First-principles data

orthorhombic Ag3Sb [No. 59], Pb substitutional on Ag (PbAg) (site 1 of 2), 4.17% Pb
functional: revPBE
density of states N(E) averaged over approximately E_F ± 0.4 eV: 0.246 states/eV per atom